MACE-MPA-0 (machine-learned potential) gives tetragonal BaP<sub>2</sub>RhRu (No. 119) a V/N of 20.3 Å^3/atom.